Formula & Symmetry & Case & Theory & Remark & Result \\
\hline
W$_4$Ti$_4$C$_5$ & R3m & B replacing C (site 2 of 3), 1-in-10 replacement & LDA & - & DOS within ~0.4 eV of E$_F$ 0.460 states/eV per atom \\
VMo$_3$Te$_2$Se$_6$ & Pm & - & r²SCAN-L & - & DOS within ~0.4 eV of E$_F$ 0.431 states/eV per atom \\
B20 PtAl & P213 & - & HSE06 & - & DOS within ~0.4 eV of E$_F$ 0.184 states/eV per atom \\
Pd$_4$La$_3$Ca$_3$ & C2 & - & AM05 & - & DOS within ~0.4 eV of E$_F$ 0.755 states/eV per atom \\
Ti$_4$SiC$_2$S & P$\bar{6}$m2 & B replacing C, 1-in-8 replacement & r²SCAN+D3(BJ) & - & DOS within ~0.4 eV of E$_F$ 0.336 states/eV per atom \\
Cd$_8$Mg & I4/mmm & - & HISS & - & DOS within ~0.4 eV of E$_F$ 0.312 states/eV per atom \\
cubic Laves phase YCo2 & Fd-3m & - & WC & - & DOS within ~0.4 eV of E$_F$ 1.281 states/eV per atom; degree of spin polarisation around E$_F$ -42.37 %; largest atomic spin magnetic moment 0.921 Bohr magnetons \\
Bi$_3$Ga$_3$Zr$_{10}$ & P$\bar{6}$2m & neutral vacant Bi site, supercell size: 32 atoms & HSE06 & - & DOS within ~0.4 eV of E$_F$ 0.563 states/eV per atom \\
PdPtFeV & I$\bar{4}$m2 & - & PBEsol & doubtful & DOS within ~0.4 eV of E$_F$ 0.932 states/eV per atom; degree of spin polarisation around E$_F$ -56.40 %; largest atomic spin magnetic moment 2.493 Bohr magnetons \\
TiTa$_2$Sr$_3$O$_9$ & P$\bar{3}$m1 & - & r²SCAN & - & DOS within ~0.4 eV of E$_F$ 0.226 states/eV per atom \\
AgPt$_6$W & P4/mmm & - & PBEsol & - & DOS within ~0.4 eV of E$_F$ 0.706 states/eV per atom \\
Nb4VC2N3 & Amm2 & neutral Nb vacancy (site 2 of 4), 50-atom cell & PBEsol & - & DOS within ~0.4 eV of E$_F$ 0.516 states/eV per atom \\
PtRhFe$_4$ & F$\bar{4}$3m & neutral interstitial O, supercell size: 24 atoms & SOGGA11 & - & DOS within ~0.4 eV of E$_F$ 1.191 states/eV per atom; degree of spin polarisation around E$_F$ 18.01 %; net spin magnetisation per cell 37.91 Bohr magnetons; largest atomic spin magnetic moment 2.425 Bohr magnetons \\
Ga$_4$Zn$_2$Ta & I4/mmm & - & r²SCAN & - & DOS within ~0.4 eV of E$_F$ 0.341 states/eV per atom \\
Nb2MoAl9 & C2/m & Zn substituting for Al (site 5 of 5), 1 in 27 & r²SCAN & - & DOS within ~0.4 eV of E$_F$ 0.157 states/eV per atom; degree of spin polarisation around E$_F$ 25.09 %; net spin magnetisation per cell 1.189 Bohr magnetons; largest atomic spin magnetic moment 0.543 Bohr magnetons \\
B2 CoSi & - & - & OFR2 & - & DOS within ~0.4 eV of E$_F$ 0.598 states/eV per atom; degree of spin polarisation around E$_F$ -56.13 %; largest atomic spin magnetic moment 0.745 Bohr magnetons \\